{"compound": "Lu2V2O7", "space_group": "P-1", "method": "r2SCAN+U", "K_0 [GPa]": 122}
{"compound": "Dy5Mg2", "space_group": "I4/mmm", "method": "PBEsol", "K_0 [GPa]": 43}